{"compound": "amorphous InGaZnO4 generated with a cooling rate of 270 K/ps", "system": "O atom (neighbours Zn at 1.99 Å (which has 4 O), Zn at 2.03 Å (4 O), Ga at 2.09 Å (5 O), In at 2.19 Å (6 O); 3.19 Å from the defect) at an O vacancy holding two H (charge 0; as two H on metals; the missing O was bonded to 1 In, 1 Ga and 2 Zn; nearest metals Ga at 1.9 Å, Zn at 2.1 Å, Zn at 3.1 Å, In at 3.3 Å and In at 3.4 Å)", "method": "HSE06 ΔSCF on r2SCAN geometries", "remark": "not checked against measurements; a learned potential made the glass; includes a lasting rearrangement of the glass", "core-level O 1s binding-energy shift (relative to its element's mean in the defect-free film) [eV]": 0.24}